Calculated properties

Formula, Space group, Case, Method, Remark, Result
α-cristobalite SiO2(101) with 4.9 single silanols per nm², -, "etch step (*CH2)2(*O)SiF + HF(g) + H2O(g) → (*CH2)2SiF2 + *OH + H2O(g) (HF breaking the Si-O back bond, with H2O as the proton's relay; CH2 in place of two of the site's O neighbours), 1.63 nm² cell", RPBE//r2SCAN+rVV10, not checked against measurements; a better way to the gas may need less, energy required to desorb the volatile reaction product 0.29 eV
chlorinated monoclinic HfO2(-111) bearing 2.3 terminal Cl/nm² and 6.9 μ-Cl/nm², -, "recoil ejection of HfCl3 from the surface, 17.21 eV recoil along the outward surface normal applied to HfCl3 as a unit, bridging ligands included, 4 Hf-O and 5 Cl-Hf surface bonds, Hf 2.16 Å beneath the topmost atom, 1.31 nm² supercell, T = 0 K, single MD trajectory", r2SCAN molecular dynamics, "may be off, as the trajectory didn't conserve energy well", restoring force on the HfCl3 group at t = 160.53 fs 1.04 eV/Å; restoring force on the HfCl3 group at t = 199.53 fs 0.43 eV/Å; restoring force on the HfCl3 group at t = 238.53 fs 0.30 eV/Å; restoring force on the HfCl3 group at t = 280.53 fs 0.60 eV/Å; restoring force on the HfCl3 group at t = 325.53 fs -0.22 eV/Å; restoring force on the HfCl3 group at t = 370.52 fs -0.05 eV/Å
β-Si3N4, P63/m, "O on N's site next to Si on N's site, charge -1, spin 1/2, on the N site with 3 Si at a mean 1.74 Å and the N site with 3 Si at a mean 1.74 Å, about C1 symmetry, nucleus: Si with 3 N at 1.75 to 1.78 Å, with the most spin", PBEsol on HSE06 geometries, -, ∫(ρ↑ − ρ↓) dV over the atom's Voronoi cell 0.375 electrons
amorphous ternary oxide containing indium and gallium in a mole ratio of 1 to 1, -, "In atom (neighbours O at 2.09, 2.10, 2.13, 2.14, 2.26 and 2.28 Å; nearest metal Ga at 2.99 Å), defect-free quenched configuration #5", DFT-r2SCAN, not checked against measurements; a learned potential made the glass, initial-state chemical shift of the In 1s binding energy from its mean in the defect-free film -0.80 eV